First-principles data

* ZrFe6Ge4 (R-3m): DFT-r2SCAN compression modulus 148 GPa
* Cs2Ge2S5 (C2/c): r2SCAN+rVV10 per-atom electron population of the occupied Cs(5p) states 6.0, Cs 5p-band center vs. VBM (occupied states) -7.25 eV, per-atom electron population of the occupied Ge(4s) states 1.2, Ge 4s-band center vs. VBM (occupied states) -9.93 eV, per-atom electron population of the occupied Ge(4p) states 2.2, per-atom electron population of the occupied S(3p) states 4.7